Computed values

- amorphous Ga-Zn oxide (Ga:Zn = 1:5), Zn atom (bonded to 3 O and 1 H; to 4 O without the defect; 2.15 Å from the defect) at an O vacancy holding one H (charge -1; as H on metal; the missing O was bonded to 1 Ga and 3 Zn; nearest metals Zn at 1.6 Å, Zn at 2.2 Å, Zn at 2.2 Å, Ga at 2.3 Å and Zn at 3.3 Å): LAK on r2SCAN geometries (remark: such values missed their lab check; a learned potential made the glass; it may ionize in a larger cell; metals trap two of the electrons, and in HSE06 such forms are almost never as stable as charge +1) quadrupole coupling C_Q of ⁶⁷Zn 45.8 MHz
- indium zinc oxide (amorphous, 1 In per 5 Zn), Zn atom (bonded to 4 O; to 5 O without the defect; 2.55 Å from the defect) at an O vacancy holding one H (charge +1; as H on metal; the missing O was bonded to 4 Zn; nearest metals Zn at 1.9 Å, Zn at 2.0 Å, Zn at 2.0 Å, Zn at 2.6 Å and In at 3.0 Å): r²SCAN (remark: such values missed their lab check; a learned potential made the glass) quadrupole coupling C_Q of ⁶⁷Zn -19.4 MHz, field-gradient asymmetry η 0.85